Crystal  Space group  System  Functional  Remark  Result
BaS₃  Aea2, no. 41  uniaxial ε_[010] = +2.4%, ε⊥ = 0  DFT-PBEsol  -  strain energy Es 2.567 meV atom⁻¹; axial stress under uniaxial loading (tensile positive) 1.240 GPa
In₄AlN₅  I4̄m2, no. 119  -  DFT-PBEsol  -  G_VRH 61.10 GPa; isotropic Young's modulus in the Voigt–Reuss–Hill (VRH) scheme 161.0 GPa; stiffness matrix element C11 249.6 GPa; stiffness matrix element C12 67.18 GPa; stiffness matrix element C13 124.7 GPa; stiffness matrix element C33 188.7 GPa
Mg₂ZnCd₂O₅  Imm2, no. 44  -  r2SCAN+D3(BJ)-ATM  doubtful: it includes the strain energy of another functional's geometry  ΔEf -1.93 eV atom⁻¹
Ba₂AgO₂F  R3̄m, no. 166  -  hybrid DFT (HSE06)  -  electron effective mass m* 0.86 m_0
Sn2Pt2S3Se5  Pm  -  r2SCAN+rVV10  -  G_VRH 21.96 GPa; isotropic Young's modulus in the Voigt–Reuss–Hill (VRH) scheme 54.55 GPa; ν (Hill average) 0.242
Be₄SeTe₃  P4̄m2, no. 115  pressure: 6 GPa  mBEEF  -  calculated band gap 2.28 eV
SrO2  Immm  at 7.5 GPa  WC  -  calculated band gap 2.31 eV
Ti₂Ta₃  R3̄m, no. 166  -  DFT-PBEsol  -  bulk modulus B0 170 GPa
Pb₅SnTe₆  P3̄m1, no. 164  -  DFT (r2SCAN)  -  mean κ_lat (T = 300 K) 0.808 W/(m·K); 300 K lattice thermal conductivity (LTC) transverse to the c axis 0.791 W/(m·K); phonon thermal conductivity along the c-axis at 300 K 0.843 W/(m·K); directionally averaged lattice thermal conductivity at 300 K without isotope scattering 0.810 W/(m·K)
MoPd₃  R3̄m, no. 166  shear strain of +2.25% between the [11̄00] and [112̄0] directions  SevenNet-l3i5 (machine-learned potential)  -  wavenumber of the lowest-lying optical phonon at the Brillouin zone centre (negative if imaginary) 56.33 cm^-1
Na₂LaBiTe₃S  Pm, no. 6  -  DFT-PBEsol  -  ΔEf -1.02 eV atom⁻¹
Ti₂Se₃  R3̄c, no. 167  -  hybrid DFT (HSE06)  -  volume per atom 20.9 Å³ per atom
wurtzite AlP  -  -  GFN1-xTB (tight binding)  -  volume per atom 21.5 Å³ per atom
Cs₃Rb₃H₃Br₂Cl  Cm, no. 8  -  DFT (r2SCAN)  -  calculated band gap 3.59 eV
LaIrPt  Imma, no. 74  -  MACE-MPA-0 (machine-learned potential)  -  G_VRH 40.83 GPa; isotropic Young's modulus in the Voigt–Reuss–Hill (VRH) scheme 112.7 GPa; ν (Hill average) 0.380; polycrystalline longitudinal sound velocity 3.786 km s⁻¹; aggregate shear-wave velocity VS 1.667 km s⁻¹; elastic Debye temperature θD 207.0 K
Mg2YSi2  P4/mmm  +0.8% biaxial strain in the (001) plane  hybrid DFT (HSE06)  -  calculated band gap 0.00 eV